Simulation summary

Fe4Ir (I4/m) by r2SCAN meta-GGA → magnetization M 2.3 μB per atom
AlGa2As3 (Cmc21, #36), Cmc21 ordering, 33% unlike pairs by MACE-MPA-0 (machine-learned potential) → bulk modulus B 72 GPa